First-principles data

crystal; system; theory; remark; TS distance between the H and Cl atoms that become bonded [Å]; transition-state interatomic distance of the H–H bond broken in the reaction [Å]; d(In–Cl) at the TS (bond cleaved) [Å]; lower bound on the imaginary frequency of the transition state [cm^-1]
otherwise clean InN(10-10) surface; "reaction H2(g) + Cl* → H* + HCl(g) (exchange with a surface group; the molecule's H atom bonds to the surface group's Cl atom, and the rest of the molecule stays on the surface) at a surface In atom, neighbouring N site occupied by H, cell area 1.61 nm²"; r2SCAN+rVV10; the saddle may be that of another motion; 1.32; 1.54; 3.78; 21